Relaxed structures from a DFT study of interstitial H at the threading edge (a-type) dislocation in AlN (P63mc)

They can include metastable forms and reference structures, such as a clean host or a free molecule. Learned potentials proposed many of the starting structures, and made any amorphous part.

The defect in the perfect supercell (Al336HN336, charge +1), relaxed in r2SCAN:
673
Lattice="17.088 -18.8346 0 20.1949 18.8346 0 0 0 9.9566" pbc="T T T"
Al 17.139 -17.011 0.072
Al 35.729 -0.955 0.072
Al 34.126 1.823 0.07
N 15.534 -14.344 1.885
N 18.647 -14.345 1.883
N 21.751 -14.349 1.886
N 10.871 -11.656 1.884
N 13.98 -11.657 1.886
N 17.089 -11.657 1.886
N 20.198 -11.656 1.884
N 23.303 -11.658 1.883
N 9.319 -8.967 1.883
N 12.427 -8.967 1.883
N 15.534 -8.967 1.883
N 18.642 -8.967 1.883
N 21.75 -8.967 1.882
N 24.856 -8.968 1.882
N 7.767 -6.278 1.883
N 10.874 -6.277 1.882
N 13.981 -6.277 1.882
N 17.088 -6.277 1.882
N 20.195 -6.277 1.882
N 23.302 -6.277 1.882
N 26.409 -6.278 1.882
N 29.515 -6.279 1.883
N 6.214 -3.588 1.884
N 9.321 -3.587 1.882
N 12.428 -3.587 1.881
N 15.534 -3.587 1.881
N 18.641 -3.587 1.881
N 21.748 -3.587 1.881
N 24.855 -3.587 1.882
N 27.961 -3.588 1.883
N 31.068 -3.589 1.886
N 1.558 -0.9 1.886
N 4.662 -0.896 1.886
N 7.768 -0.896 1.883
N 10.875 -0.896 1.882
N 13.981 -0.896 1.881
N 17.088 -0.896 1.881
N 20.194 -0.896 1.881
N 23.301 -0.896 1.881
N 26.407 -0.896 1.883
N 29.513 -0.897 1.886
N 32.617 -0.9 1.885
N 3.114 1.797 1.883
N 6.218 1.795 1.883
N 9.323 1.794 1.882
N 12.428 1.794 1.881
N 15.535 1.794 1.881
N 18.641 1.794 1.881
N 21.747 1.794 1.881
N 24.853 1.794 1.882
N 27.958 1.795 1.884
N 31.062 1.796 1.883
N 7.769 4.485 1.883
N 10.875 4.485 1.881
N 13.981 4.484 1.881
N 17.088 4.484 1.881
N 20.194 4.484 1.881
N 23.301 4.484 1.882
N 26.407 4.485 1.883
N 29.513 4.486 1.886
N 32.617 4.49 1.883
N 9.321 7.175 1.882
N 12.428 7.175 1.881
N 15.534 7.174 1.881
N 18.641 7.174 1.882
N 21.748 7.174 1.882
N 24.854 7.175 1.882
N 27.961 7.176 1.883
N 10.874 9.866 1.882
N 13.981 9.864 1.882
N 17.088 9.864 1.883
N 20.195 9.864 1.883
N 23.302 9.864 1.883
N 26.408 9.866 1.883
N 15.533 12.553 1.883
N 18.641 12.554 1.886
N 21.749 12.553 1.884
N 24.855 12.556 1.883
N 17.086 15.24 1.883
N 20.196 15.24 1.883
N 23.303 15.245 1.886
N 17.092 -17.039 1.969
N 35.73 -0.901 1.97
N 34.173 1.796 1.968
Al 13.974 -15.211 2.479
Al 17.095 -15.21 2.48
Al 20.203 -15.242 2.476
Al 21.753 -12.551 2.473
Al 12.422 -12.544 2.474
Al 15.535 -12.541 2.476
Al 18.648 -12.544 2.474
Al 10.872 -9.86 2.473
Al 13.98 -9.857 2.473
Al 17.089 -9.857 2.473
Al 20.198 -9.859 2.472
Al 23.303 -9.863 2.472
Al 26.409 -9.866 2.471
Al 9.321 -7.173 2.472
Al 12.428 -7.171 2.472
Al 15.535 -7.17 2.472
Al 18.642 -7.17 2.471
Al 21.749 -7.172 2.471
Al 24.854 -7.175 2.471
Al 27.959 -7.177 2.472
Al 4.666 -4.489 2.474
Al 7.771 -4.485 2.472
Al 10.876 -4.483 2.471
Al 13.982 -4.482 2.471
Al 17.088 -4.482 2.471
Al 20.194 -4.482 2.471
Al 23.3 -4.483 2.471
Al 26.405 -4.486 2.472
Al 29.509 -4.489 2.473
Al 3.12 -1.801 2.476
Al 6.221 -1.796 2.473
Al 9.325 -1.794 2.472
Al 12.43 -1.793 2.471
Al 15.535 -1.792 2.47
Al 18.641 -1.793 2.47
Al 21.746 -1.793 2.47
Al 24.851 -1.794 2.471
Al 27.954 -1.796 2.473
Al 31.055 -1.801 2.476
Al 34.148 -1.818 2.48
Al 1.588 0.885 2.48
Al 4.674 0.897 2.474
Al 7.774 0.897 2.472
Al 10.878 0.897 2.471
Al 13.982 0.897 2.47
Al 17.088 0.897 2.47
Al 20.193 0.897 2.47
Al 23.298 0.897 2.471
Al 26.401 0.896 2.472
Al 29.502 0.896 2.474
Al 32.588 0.885 2.479
Al 35.73 0.897 2.54
Al 6.22 3.59 2.473
Al 9.324 3.588 2.471
Al 12.429 3.587 2.47
Al 15.535 3.587 2.47
Al 18.641 3.587 2.47
Al 21.746 3.587 2.471
Al 24.851 3.588 2.472
Al 27.956 3.589 2.473
Al 31.061 3.592 2.476
Al 7.77 6.28 2.472
Al 10.875 6.278 2.471
Al 13.981 6.277 2.471
Al 17.087 6.276 2.471
Al 20.194 6.276 2.471
Al 23.3 6.277 2.471
Al 26.406 6.279 2.472
Al 29.511 6.283 2.474
Al 12.426 8.966 2.471
Al 15.533 8.965 2.471
Al 18.641 8.965 2.472
Al 21.748 8.966 2.472
Al 24.855 8.967 2.472
Al 27.961 8.97 2.472
Al 13.977 11.654 2.472
Al 17.086 11.653 2.473
Al 20.196 11.653 2.473
Al 23.305 11.654 2.473
Al 26.411 11.658 2.472
Al 15.527 14.339 2.474
Al 18.641 14.34 2.476
Al 21.755 14.339 2.474
Al 20.223 17.017 2.48
N 13.974 -15.207 4.369
N 17.095 -15.207 4.369
N 20.195 -15.247 4.378
N 21.749 -12.555 4.373
N 12.424 -12.546 4.375
N 15.535 -12.548 4.377
N 18.645 -12.545 4.374
N 10.873 -9.861 4.372
N 13.981 -9.861 4.373
N 17.088 -9.861 4.373
N 20.196 -9.861 4.372
N 23.302 -9.865 4.372
N 26.408 -9.866 4.371
N 9.321 -7.174 4.372
N 12.428 -7.173 4.372
N 15.535 -7.173 4.371
N 18.641 -7.173 4.371
N 21.748 -7.173 4.371
N 24.854 -7.175 4.371
N 27.96 -7.176 4.371
N 4.664 -4.486 4.373
N 7.769 -4.484 4.372
N 10.875 -4.484 4.371
N 13.981 -4.483 4.371
N 17.088 -4.483 4.37
N 20.194 -4.483 4.37
N 23.301 -4.484 4.371
N 26.407 -4.485 4.372
N 29.512 -4.487 4.373
N 3.114 -1.798 4.377
N 6.218 -1.795 4.373
N 9.322 -1.794 4.371
N 12.428 -1.793 4.37
N 15.535 -1.793 4.37
N 18.641 -1.793 4.37
N 21.747 -1.793 4.37
N 24.853 -1.794 4.371
N 27.958 -1.795 4.373
N 31.062 -1.798 4.377
N 34.146 -1.82 4.369
N 1.591 0.884 4.369
N 4.672 0.895 4.374
N 7.772 0.896 4.372
N 10.876 0.897 4.371
N 13.982 0.897 4.37
N 17.088 0.897 4.37
N 20.194 0.897 4.37
N 23.3 0.897 4.371
N 26.404 0.896 4.372
N 29.504 0.895 4.374
N 32.585 0.884 4.369
N 6.215 3.588 4.373
N 9.322 3.588 4.371
N 12.428 3.588 4.37
N 15.534 3.588 4.37
N 18.641 3.588 4.37
N 21.748 3.588 4.37
N 24.854 3.588 4.372
N 27.961 3.588 4.373
N 31.069 3.588 4.378
N 7.767 6.279 4.372
N 10.874 6.278 4.371
N 13.981 6.278 4.37
N 17.088 6.278 4.37
N 20.195 6.278 4.371
N 23.302 6.278 4.371
N 26.408 6.278 4.372
N 29.515 6.28 4.373
N 12.426 8.968 4.371
N 15.534 8.968 4.371
N 18.641 8.968 4.372
N 21.749 8.968 4.372
N 24.856 8.968 4.372
N 27.962 8.969 4.372
N 13.978 11.656 4.372
N 17.087 11.658 4.373
N 20.196 11.658 4.373
N 23.305 11.656 4.372
N 26.41 11.659 4.372
N 15.527 14.341 4.374
N 21.755 14.342 4.375
N 18.641 14.35 4.378
N 20.225 17.015 4.369
N 35.729 0.897 4.543
Al 17.2 -16.975 4.896
Al 35.729 -1.026 4.896
Al 34.063 1.859 4.896
Al 15.535 -14.327 4.974
Al 18.66 -14.323 4.972
Al 21.757 -14.345 4.963
Al 23.306 -11.656 4.962
Al 10.867 -11.649 4.964
Al 13.978 -11.647 4.965
Al 17.091 -11.647 4.964
Al 20.202 -11.649 4.963
Al 9.319 -8.965 4.962
Al 12.426 -8.963 4.962
Al 15.535 -8.962 4.962
Al 18.644 -8.962 4.962
Al 21.751 -8.964 4.961
Al 24.856 -8.968 4.96
Al 7.769 -6.278 4.961
Al 10.875 -6.275 4.961
Al 13.981 -6.274 4.961
Al 17.088 -6.274 4.96
Al 20.195 -6.275 4.96
Al 23.301 -6.276 4.96
Al 26.407 -6.279 4.961
Al 29.512 -6.283 4.962
Al 6.219 -3.59 4.962
Al 9.324 -3.587 4.961
Al 12.429 -3.586 4.96
Al 15.535 -3.585 4.96
Al 18.641 -3.586 4.96
Al 21.747 -3.586 4.96
Al 24.852 -3.588 4.961
Al 27.956 -3.59 4.962
Al 31.06 -3.596 4.964
Al 1.573 -0.908 4.974
Al 4.672 -0.9 4.965
Al 7.774 -0.897 4.962
Al 10.877 -0.896 4.96
Al 13.982 -0.896 4.96
Al 17.088 -0.896 4.959
Al 20.194 -0.896 4.96
Al 23.298 -0.897 4.96
Al 26.402 -0.898 4.962
Al 29.503 -0.9 4.964
Al 32.602 -0.908 4.974
Al 3.139 1.797 4.972
Al 6.227 1.796 4.963
Al 9.327 1.795 4.961
Al 12.43 1.794 4.96
Al 15.535 1.794 4.959
Al 18.64 1.794 4.959
Al 21.745 1.794 4.96
Al 24.849 1.794 4.961
Al 27.949 1.795 4.963
Al 31.037 1.797 4.972
Al 7.772 4.487 4.962
Al 10.877 4.485 4.96
Al 13.982 4.484 4.96
Al 17.088 4.483 4.96
Al 20.193 4.483 4.96
Al 23.299 4.484 4.96
Al 26.404 4.486 4.962
Al 29.507 4.489 4.963
Al 32.604 4.511 4.972
Al 9.323 7.176 4.96
Al 12.428 7.173 4.96
Al 15.534 7.172 4.96
Al 18.641 7.172 4.96
Al 21.747 7.173 4.96
Al 24.853 7.174 4.961
Al 27.958 7.177 4.962
Al 10.873 9.864 4.96
Al 13.979 9.861 4.961
Al 17.087 9.86 4.961
Al 20.195 9.86 4.962
Al 23.303 9.861 4.962
Al 26.408 9.865 4.961
Al 15.529 12.545 4.963
Al 18.641 12.546 4.963
Al 21.753 12.545 4.964
Al 24.858 12.552 4.962
Al 17.074 15.218 4.972
Al 20.208 15.218 4.973
Al 23.31 15.239 4.965
Al 35.729 0.897 6.63
N 17.116 -17.025 6.81
N 35.729 -0.929 6.81
N 34.148 1.81 6.81
N 15.534 -14.356 6.873
N 18.64 -14.35 6.871
N 21.749 -14.349 6.863
N 10.873 -11.658 6.863
N 13.981 -11.659 6.864
N 17.088 -11.659 6.864
N 20.196 -11.658 6.863
N 23.303 -11.659 6.861
N 9.32 -8.968 6.861
N 12.427 -8.968 6.862
N 15.534 -8.968 6.862
N 18.642 -8.968 6.861
N 21.749 -8.968 6.861
N 24.856 -8.968 6.86
N 7.767 -6.278 6.861
N 10.874 -6.278 6.861
N 13.981 -6.277 6.86
N 17.088 -6.277 6.86
N 20.195 -6.277 6.86
N 23.302 -6.277 6.86
N 26.409 -6.278 6.861
N 29.516 -6.278 6.862
N 6.214 -3.587 6.862
N 9.321 -3.587 6.861
N 12.428 -3.587 6.86
N 15.534 -3.587 6.86
N 18.641 -3.587 6.859
N 21.748 -3.587 6.86
N 24.855 -3.587 6.86
N 27.962 -3.587 6.862
N 31.069 -3.587 6.864
N 1.548 -0.894 6.874
N 4.66 -0.897 6.864
N 7.767 -0.896 6.862
N 10.874 -0.896 6.86
N 13.981 -0.896 6.859
N 17.088 -0.896 6.859
N 20.195 -0.896 6.859
N 23.301 -0.896 6.86
N 26.408 -0.896 6.861
N 29.516 -0.897 6.864
N 32.627 -0.894 6.873
N 3.106 1.793 6.871
N 6.215 1.794 6.863
N 9.322 1.794 6.861
N 12.428 1.794 6.859
N 15.535 1.794 6.859
N 18.641 1.794 6.859
N 21.748 1.794 6.86
N 24.854 1.794 6.861
N 27.961 1.794 6.863
N 31.07 1.793 6.871
N 7.768 4.485 6.861
N 10.875 4.485 6.86
N 13.981 4.484 6.859
N 17.088 4.484 6.859
N 20.195 4.484 6.86
N 23.301 4.484 6.86
N 26.408 4.485 6.861
N 29.515 4.485 6.863
N 32.624 4.485 6.871
N 9.321 7.175 6.86
N 12.428 7.175 6.86
N 15.534 7.175 6.86
N 18.641 7.175 6.86
N 21.748 7.175 6.86
N 24.855 7.175 6.861
N 27.961 7.175 6.862
N 10.874 9.866 6.86
N 13.981 9.865 6.861
N 17.088 9.865 6.861
N 20.195 9.865 6.861
N 23.302 9.865 6.861
N 26.408 9.866 6.861
N 15.534 12.555 6.863
N 18.641 12.556 6.863
N 21.748 12.555 6.863
N 24.855 12.556 6.862
N 17.087 15.249 6.871
N 20.196 15.249 6.872
N 23.301 15.248 6.864
Al 26.409 -9.866 7.45
Al 18.642 -7.171 7.45
Al 21.749 -7.172 7.45
Al 24.854 -7.174 7.45
Al 27.96 -7.177 7.45
Al 10.876 -4.483 7.45
Al 13.982 -4.482 7.449
Al 17.088 -4.482 7.449
Al 20.194 -4.482 7.449
Al 23.3 -4.484 7.449
Al 9.324 -1.794 7.45
Al 12.429 -1.793 7.449
Al 15.535 -1.793 7.449
Al 18.641 -1.793 7.449
Al 21.746 -1.793 7.449
Al 24.852 -1.794 7.45
Al 10.877 0.897 7.449
Al 13.982 0.897 7.449
Al 17.088 0.897 7.448
Al 20.193 0.897 7.449
Al 23.298 0.897 7.449
Al 9.324 3.588 7.45
Al 12.429 3.587 7.449
Al 15.535 3.587 7.449
Al 18.641 3.587 7.449
Al 21.746 3.587 7.449
Al 10.875 6.278 7.449
Al 13.981 6.277 7.449
Al 17.087 6.276 7.449
Al 20.194 6.277 7.449
Al 23.3 6.277 7.45
Al 12.427 8.967 7.45
Al 15.533 8.966 7.45
Al 13.98 -15.244 7.462
Al 17.089 -15.244 7.462
Al 20.202 -15.242 7.455
Al 21.752 -12.552 7.452
Al 12.425 -12.548 7.455
Al 15.535 -12.547 7.455
Al 18.644 -12.547 7.455
Al 10.873 -9.861 7.451
Al 13.981 -9.86 7.452
Al 17.089 -9.859 7.452
Al 20.197 -9.86 7.451
Al 23.303 -9.863 7.45
Al 9.321 -7.173 7.45
Al 12.428 -7.171 7.45
Al 15.535 -7.171 7.45
Al 4.665 -4.487 7.452
Al 7.77 -4.485 7.451
Al 26.405 -4.485 7.45
Al 29.511 -4.488 7.452
Al 3.114 -1.798 7.455
Al 6.219 -1.795 7.452
Al 27.956 -1.796 7.452
Al 31.061 -1.798 7.455
Al 34.174 -1.796 7.462
Al 1.557 0.896 7.462
Al 4.669 0.896 7.455
Al 7.773 0.897 7.451
Al 26.403 0.896 7.451
Al 29.506 0.895 7.455
Al 32.619 0.896 7.462
Al 6.219 3.59 7.452
Al 24.852 3.588 7.45
Al 27.957 3.589 7.452
Al 31.062 3.592 7.455
Al 7.77 6.28 7.45
Al 26.406 6.279 7.451
Al 29.512 6.282 7.452
Al 18.641 8.965 7.45
Al 21.748 8.966 7.45
Al 24.855 8.967 7.45
Al 27.961 8.97 7.451
Al 13.978 11.655 7.451
Al 17.086 11.654 7.452
Al 20.196 11.654 7.452
Al 23.304 11.656 7.451
Al 26.41 11.659 7.451
Al 15.528 14.343 7.455
Al 18.641 14.342 7.455
Al 21.754 14.344 7.455
Al 20.197 17.039 7.462
H 35.736 0.891 8.608
N 23.301 -9.865 9.35
N 26.408 -9.866 9.349
N 9.321 -7.174 9.35
N 12.428 -7.174 9.35
N 15.534 -7.174 9.35
N 18.641 -7.174 9.35
N 21.748 -7.174 9.349
N 24.855 -7.175 9.349
N 27.961 -7.175 9.35
N 10.875 -4.484 9.349
N 13.981 -4.484 9.349
N 17.088 -4.484 9.349
N 20.194 -4.484 9.349
N 23.301 -4.484 9.349
N 26.408 -4.484 9.35
N 9.321 -1.794 9.35
N 12.428 -1.793 9.349
N 15.534 -1.793 9.348
N 18.641 -1.793 9.348
N 21.748 -1.793 9.349
N 24.854 -1.794 9.35
N 10.875 0.897 9.349
N 13.981 0.897 9.348
N 17.088 0.897 9.348
N 20.194 0.897 9.348
N 23.301 0.897 9.349
N 9.321 3.588 9.35
N 12.428 3.588 9.349
N 15.534 3.588 9.348
N 18.641 3.588 9.348
N 21.748 3.588 9.349
N 24.855 3.588 9.35
N 7.767 6.279 9.35
N 10.874 6.278 9.349
N 13.981 6.278 9.349
N 17.088 6.278 9.349
N 20.195 6.278 9.349
N 23.302 6.278 9.349
N 12.427 8.969 9.349
N 15.534 8.969 9.35
N 18.641 8.969 9.35
N 21.749 8.969 9.35
N 13.98 -15.259 9.366
N 17.09 -15.259 9.367
N 20.197 -15.246 9.354
N 12.428 -12.554 9.353
N 15.535 -12.559 9.354
N 18.641 -12.553 9.353
N 21.748 -12.556 9.351
N 10.874 -9.864 9.351
N 13.982 -9.865 9.351
N 17.087 -9.865 9.351
N 20.195 -9.864 9.351
N 4.661 -4.484 9.352
N 7.768 -4.484 9.35
N 29.515 -4.484 9.351
N 3.105 -1.792 9.354
N 6.214 -1.794 9.351
N 27.962 -1.794 9.351
N 31.071 -1.792 9.354
N 34.187 -1.789 9.367
N 1.544 0.904 9.367
N 4.662 0.895 9.353
N 7.768 0.897 9.35
N 26.407 0.897 9.35
N 29.514 0.895 9.353
N 32.632 0.904 9.366
N 6.214 3.588 9.351
N 27.962 3.588 9.352
N 31.067 3.589 9.354
N 26.409 6.278 9.35
N 29.516 6.279 9.352
N 24.856 8.969 9.35
N 27.962 8.969 9.35
N 13.98 11.659 9.35
N 17.087 11.659 9.351
N 20.195 11.659 9.352
N 23.303 11.659 9.351
N 26.409 11.66 9.35
N 15.532 14.35 9.353
N 18.641 14.348 9.354
N 21.751 14.35 9.353
N 20.184 17.046 9.367
N 35.73 0.896 9.618
Al 15.535 -14.343 9.944
Al 18.653 -14.338 9.941
Al 21.756 -14.345 9.942
Al 10.87 -11.653 9.941
Al 13.98 -11.652 9.942
Al 17.089 -11.652 9.942
Al 20.2 -11.653 9.941
Al 23.305 -11.656 9.94
Al 9.319 -8.966 9.94
Al 12.427 -8.965 9.94
Al 15.535 -8.963 9.94
Al 18.643 -8.964 9.94
Al 21.75 -8.965 9.939
Al 24.856 -8.968 9.939
Al 7.768 -6.278 9.939
Al 10.875 -6.276 9.939
Al 13.981 -6.275 9.939
Al 17.088 -6.275 9.939
Al 20.195 -6.275 9.938
Al 23.301 -6.277 9.938
Al 26.407 -6.279 9.939
Al 29.513 -6.281 9.94
Al 6.218 -3.589 9.94
Al 9.323 -3.587 9.939
Al 12.429 -3.586 9.938
Al 15.535 -3.586 9.938
Al 18.641 -3.586 9.938
Al 21.747 -3.586 9.938
Al 24.853 -3.588 9.939
Al 27.958 -3.59 9.94
Al 31.064 -3.592 9.942
Al 1.559 -0.9 9.945
Al 4.667 -0.899 9.942
Al 7.772 -0.897 9.94
Al 10.877 -0.896 9.938
Al 13.982 -0.896 9.938
Al 17.088 -0.896 9.937
Al 20.194 -0.896 9.938
Al 23.299 -0.897 9.938
Al 26.404 -0.897 9.94
Al 29.509 -0.899 9.942
Al 32.617 -0.9 9.944
Al 3.123 1.799 9.941
Al 6.222 1.795 9.941
Al 9.325 1.795 9.939
Al 12.43 1.794 9.938
Al 15.535 1.794 9.938
Al 18.641 1.794 9.938
Al 21.746 1.794 9.938
Al 24.851 1.794 9.939
Al 27.954 1.795 9.941
Al 31.053 1.798 9.941
Al 7.772 4.486 9.94
Al 10.876 4.485 9.938
Al 13.982 4.484 9.938
Al 17.088 4.483 9.938
Al 20.194 4.484 9.938
Al 23.299 4.484 9.939
Al 26.404 4.485 9.94
Al 29.508 4.489 9.942
Al 32.611 4.496 9.941
Al 9.322 7.176 9.939
Al 12.428 7.174 9.938
Al 15.534 7.173 9.938
Al 18.641 7.173 9.938
Al 21.747 7.173 9.939
Al 24.853 7.174 9.939
Al 27.959 7.177 9.94
Al 10.874 9.865 9.939
Al 13.98 9.862 9.939
Al 17.087 9.861 9.94
Al 20.195 9.861 9.94
Al 23.302 9.863 9.939
Al 26.408 9.866 9.939
Al 15.531 12.549 9.941
Al 18.641 12.548 9.942
Al 21.751 12.549 9.941
Al 24.857 12.554 9.94
Al 17.084 15.231 9.941
Al 20.199 15.231 9.941
Al 23.307 15.243 9.943
